* HgInTeI [P3m1], -1.6% biaxial strain in the (0001) plane: optB88-vdW volume per atom 37 A^3/atom
* UCu2P2 [P-3m1], +1.5% biaxial strain in the (10-10) plane: PBEsol+SOC magnetization M 0.4 μB per atom
* Nb4WSe10 [R3m], +3% biaxial strain in the (0001) plane: r2SCAN+rVV10 DOS near EF (about ±0.4 eV) 0.611 states/eV per atom, strain energy per atom 23.64 meV/atom, mean in-plane stress σ∥ (positive = tensile) 5.644 GPa
* IrAg2Cu2Al5 [Cm]: PET-OMat-S (machine-learned potential) ΔEf -0.3 eV/atom
* Co5Ni3Ag2 [Amm2]: SevenNet-l3i5 (machine-learned potential) ΔEf 0.3 eV/atom
* Al3Mo2Cu [P4/mmm]: r2SCAN-L volume per atom 15 A^3/atom
* TaCr2AlC2 [P6_3/mmc]: HSE06 volume per atom 12 A^3/atom
* LuVPO [Pmma], on the lattice of LuVAsO: WC largest atomic spin magnetic moment 2.349 μB